* the reaction MoH(Cp)* → Mo(Cp)* + H* on Si-terminated hexagonal MoSi2(10-11): r2SCAN+rVV10//rev-vdW-DF2 (remark: this method puts whole depositions too far uphill) reaction energy relative to isolated adsorbed species, without coadsorbate interactions -0.06 eV
* gaseous BCl2⁺, singlet, cation of: boron dichloride: ωB97X-D3(BJ) Hirshfeld charge on B 0.43 e, Hirshfeld partial charge on each chlorine atom 0.28 e
* gas-phase electron-impact dissociative ionization MoF₂(NH₂) + e⁻ → F⁺ + MoF(NH₂) + 2e⁻: PBE0-D3(BJ)//ωB97X-D3(BJ) (remark: not checked against measurements) E_th (thermochemical, 0 K) 22.82 eV
* zinc-blende Ge₀.₅Si₀.₅ [F-43m, #216], Ag in an interstitial position, using elemental reference phases for the atomic chemical potentials: r2SCAN with HSE06 band edges (remark: a lower state may be missing; not checked against measurements) formation energy for E_F in the middle of the band gap 2.49 eV, stable charge state q at midgap E_F 1 e
* layered hexagonal (held flat) AlN with Be on 8.33% of the cation sites and O on 8.33% of the anion sites, stress-free, one quasi-random Al44Be4N44O4 cell: DFT-LDA (remark: not checked against measurements) energy above the wurtzite phase 182.4 meV per formula unit
* hydroxylated wurtzite ZnO(0001), with 5.6 bridging OH per nm², O atom (in C2H5O3Zn; bonded to H and O; accepting an H bond from O, donating an H bond to O) of the adsorbed product of the step O-ZnEt* + O3 → O-Zn(CH2CH2-OOOH)* (earlier: ZnEt2 binds at O-H and loses Et as C2H6), coverage 0.92 per nm²: r2SCAN ΔSCF on r2SCAN+rVV10 geometries (remark: its lab check passed, but had no case like this; the slab has an unscreened polarization field; the slab's own field lowers the top's lines by roughly 0.2 eV against the substrate's; the product may have lower forms) initial-state contribution to the O 1s core-level shift relative to the substrate peak 1.73 eV
* CH₃C(C)C(CH₂)CH₃* → CH₃C(C)C(CH)CH₃* + H* on Ru/Si-terminated RuSi(110) with the CsCl structure: r2SCAN+rVV10//rev-vdW-DF2 (remark: not checked against measurements) reaction energy relative to isolated adsorbed species, without coadsorbate interactions 0.19 eV
* H-covered InN(0001)-2×2 with N adatoms, reaction H(g) + H* → H2(g) (abstraction by a radical) at a surface N adatom, 1.30 nm² cell: transition-state theory on r2SCAN+rVV10 (remark: this method missed its lab check on barriers) log10(rate/s⁻¹) per free site from the gas at 1 Torr, 400 °C 4.6, log10(rate/s⁻¹) per free site from the gas at 1 Torr, 550 °C 4.8, log10(rate/s⁻¹) per free site from the gas at 1 Torr, 700 °C 5.0
* free-standing (101) slab of tetragonal (P42/nmc) ZrO₂ with 8 cation layers, Miller indices refer to a 3.6 × 3.6 × 5.2 Å cell, 4 O per 45 Å² cell on each surface replaced by 2 F each: r2SCAN+rVV10 (remark: not checked against measurements; it may have no barrier to the lower form; only metastable) mean bond length in cation plane 7 from the higher-E_vac surface 2.136 Å, mean bond length in cation plane 8 from the higher-E_vac surface 2.092 Å
* WF₆ on defective single-layer MoS₂ (unsupported), with 1 in 16 S sites of the top S layer vacant, adsorbed without dissociation, 0.72/nm²: ωB97M-V//r2SCAN+rVV10 (remark: not checked against measurements) E_ad (negative values indicate attraction to the surface) -0.35 eV
* Si–O scission in Si(OH)₃-OH by H₃PO₄(aq), 3 additional explicit H₂O, etchant at 1 mol L⁻¹, associative reaction path: LC-ωPBE-D3(BJ)/SMD//B3LYP-D4 (remark: this method missed its lab check) free energy of activation ΔG_act (25 °C, max. rise from reactants or any prior minimum) 59.8 kJ/mol, log10 k (Eyring, per bond, k in s⁻¹, 25 °C, 1 M etchant) 2.3
* half-monolayer (2×1) phase of O in triply coordinated sites on Mo(110), C atom (in C5HF6O2; bonded to H and 2 C) of reacted hexafluoroacetylacetone (enol) (split into C5HF6O2 (on Mo) and H (on O)), at a coverage of 0.89/nm²: RPBE ΔSCF on r2SCAN+rVV10 geometries (remark: not checked against measurements; other products may be lower) core-level C 1s binding-energy shift (relative to C bonded to H and 2 C in gaseous Hhfac, after adding the adsorbate-free surface's work function) -2.54 eV
* the gas-phase dissociation PCl2(NHtBu)⁻ (in loosely held pieces) → PCl(NHtBu)⁻ + Cl: ωB97M-V//ωB97X-D3(BJ) (remark: not checked against measurements) reaction energy for dissociation at 0 K 3.29 eV
* beta-Si₃N₄, substitutional Sb impurity at the Si site, net spin moment: 0 μB for charge +1, 1 μB for charge 0: HISS (remark: one charge is never the lowest (negative U); such barriers missed their lab check, and real ones can be far lower) classical hole trapping barrier from configuration-coordinate potential energy curves, defect charge 0 before capture 1.71 eV, hole capture barrier from Marcus theory (initial charge state 0) 1.30 eV
* amorphous Al2O3 on amorphous In3GaZn2O8, Ga atom (bonded to 5 O at 1.85 to 2.01 Å; 1.9 Å from the defect's centre; 0.8 Å into the amorphous In3GaZn2O8 from the interface) at an O vacancy (charge +2; 0.1 Å into the amorphous In3GaZn2O8 from the interface) in a stack: r2SCAN ΔSCF on HSE06 geometries (remark: atoms' shifts narrowly missed their lab check; one small model of the interface; includes a wider rearrangement of the stack; atoms move off their sites) change in the same atom's Ga 2p binding energy on introducing the defect 0.49 eV
* monoclinic HfO₂ [P2₁/c, #14], substitutional Li impurity at the Hf site, overall spin moment 0 μB when the defect charge is -1, 1 μB when it is -2, metastable arrangement when it is -2: HISS (remark: one charge is never the lowest (negative U); one vibration describes it poorly; from an extrapolated curve; such values missed their lab check) S (q = -1, from the q = -2 geometry) 39, S (q = -2, from the q = -1 geometry) 120
* splitting of chemisorbed SiFCH₃ into adsorbed SiCH₃ and a fluorine adatom on Si-terminated Mo₃Si(110): rev-vdW-DF2 Si–F distance in the transition state, breaking bond 1.79 Å, modulus of the imaginary harmonic frequency of the transition structure on a rigid slab 90 1/cm, net charge on the adsorbate at the saddle point (Bader partitioning) -0.36 e, E_ZPE(TS) − E_ZPE(IS) -0.02 eV
* HBr adsorbed on Al-terminated γ-TiAl(110): detailed balance with unit sticking on rev-vdW-DF2 (remark: this method missed its lab check on binding energies) log10(k_des/s⁻¹) at 200 °C 11.5, log10(k_des/s⁻¹) at 300 °C 11.9, log10(k_des/s⁻¹) at 400 °C 12.2
* H₂O on hydroxyl-covered α-Al₂O₃ (1-102) with μ1-OH and bridging OH densities of 4.1 and 4.1 nm⁻², respectively, adsorbed without dissociation, 0.82/nm²: r2SCAN+rVV10 total Bader charge summed over the adsorbate atoms, net of nuclear charge -0.06 e, vacuum-level change caused by the adsorbate -0.24 eV
* bromellite (BeO), substitutional Ge impurity at the Be site, q = +2, defect density 1×10²⁰ cm⁻³, without phonon-carrier scattering, orientational average: PBEsol (partly with r2SCAN force constants) + T-matrix and Boltzmann transport (remark: the same calculation in r2SCAN missed its lab check on dopants that give free carriers) phonon thermal conductivity at room temperature with the defect's mass mismatch but unchanged force constants 191 W/(m·K)
* a-Ga₂O₃, O atom (bonded to 3 Ga; 2.62 Å from the defect) at an O vacancy (charge +2; the missing O was bonded to 3 Ga; nearest metals Ga at 1.9 Å, Ga at 2.1 Å, Ga at 2.3 Å, Ga at 3.0 Å and Ga at 3.1 Å): DFT (r2SCAN) (remark: such values missed their lab check; a learned potential made the glass; includes a lasting rearrangement of the glass) ¹⁷O quadrupolar coupling constant C_Q 5.83 MHz, EFG tensor asymmetry 0.54
* sigma-5 (210)[001] symmetric tilt grain boundary in fcc Cu with Co impurity, areal solute density 1/0.86 nm⁻²: DFT (PBEsol) (remark: the same calculation in r2SCAN missed its lab check) min E_seg vs. substitutional solute in bulk Cu (E_seg < 0: segregation favored) 0.12 eV
* 3-atom Ag cluster on θ-TaN(0001) with a full layer of NH in the sites of the next N, most stable of the structures adsorbed flat: DFT (PBEsol) (remark: an idealized termination) d_min(Ag-Ag) in the cluster 2.59 Å, d_min to surface H 2.38 Å, Bader charge transfer from the cluster to the support (positive when the cluster loses electrons) -0.35 e, cluster net spin magnetic moment from Hirshfeld analysis 0.0 μB, E_adh (vs. isolated cluster at its as-adsorbed geometry, positive if bound) 0.99 eV
* RuO₃ on the (10-11) surface of ruthenium: optB88-vdW//rev-vdW-DF2 (remark: the same calculation in rev-vdW-DF2 missed its lab check on binding energies) Gibbs adsorption energy within the harmonic approximation at 200 °C and 10 Pa -4.12 eV, Gibbs adsorption energy within the harmonic approximation at 300 °C and 10 Pa -3.82 eV, Gibbs adsorption energy within the harmonic approximation at 400 °C and 10 Pa -3.53 eV